Formula  System  Functional  Remark  Result
amorphous Si₃N₄ surface with 4.3 NH₂ and 4.3 NH groups per nm²  N atom (bonded to 2 C and Ti; one of 3 alike) of intact adsorbed Ti(NMe2)4, adsorbed at a surface density of 0.86 × 10¹⁴ per cm²  PBEsol ΔSCF on r2SCAN+rVV10 geometries  not checked against measurements; one small patch, and a learned potential made the glass; the surface is metastable, as it has a lower form; partly dissociated, with a bond stretched by over 18%; a bond of the surface opens  core-level N 1s binding-energy shift (relative to N bonded to 2 C and Ti in gaseous Ti(NMe2)4) -0.51 eV
a-SiO₂ with OH coverage of 4.1 nm⁻²  N atom (in a molecule with no bond to the surface; bonded to 3 C; accepting an H bond from O) of intact adsorbed NMe3, adsorbed at a surface density of 0.69 × 10¹⁴ per cm²  PBEsol ΔSCF on r2SCAN+rVV10 geometries  not checked against measurements; one small patch, and a learned potential made the glass; the surface is metastable, as it has a lower form; at best metastable, as a reacted form is lower  core-level N 1s binding-energy shift (relative to N bonded to 3 C in gaseous NMe3) 1.13 eV
bare Ru(0001)  N atom (in C6H18N3Ti; bonded to 2 C and Ti) of the adsorbed product of the step Ti(NMe2)4 → Ti(NMe2)3* + NMe2*, coverage 0.99 per nm²  PBEsol ΔSCF on r2SCAN+rVV10 geometries  not checked against measurements; the product may have lower forms; the hole is probably overscreened in this small cell  core-level N 1s binding-energy shift (relative to N bonded to 2 C and Ti in gaseous Ti(NMe2)4, after adding the adsorbate-free surface's work function) 0.11 eV
hydroxylated (1̄11) face of monoclinic-phase HfO₂ bearing 2.3 terminal and 2.3 bridging OH groups per square nanometer  N atom (in C4H13HfN2; bonded to 2 C and Hf, and to Hf of the surface) of the adsorbed product of the step O-Hf(NMe2)3* → O-HfH(NMe2)2* + MeN=CH2 (earlier: Hf(NMe2)4 binds at O-H and loses NMe2 as HNMe2), adsorbed at a surface density of 0.76 × 10¹⁴ per cm²  HSE06 ΔSCF on r2SCAN+rVV10 geometries  not checked against measurements; the product may have lower forms  core-level N 1s binding-energy shift (relative to N bonded to 2 C and Hf in gaseous Hf(NMe2)4) 0.21 eV
wurtzite gallium nitride  complex of the nitrogen self-interstitial and the nitrogen self-interstitial, charge 0, atom: N with 2 N at 1.24 to 1.36 Å and 1 Ga at 1.89 Å, part of the defect  HSE06 ΔSCF on r2SCAN geometries  such values missed their lab check  core-level N 1s binding-energy shift (relative to the perfect crystal) 3.73 eV